| crystal | symmetry | functional | calculated widest gap in the density of states around E$_F$ [eV] | calculated highest occupied to lowest unoccupied eigenvalue gap [eV] |
|---|---|---|---|---|
| orthorhombic GaAl$_5$N$_6$ | Amm2, #38 | DFT-HSE06 | 4.206 | 4.206 |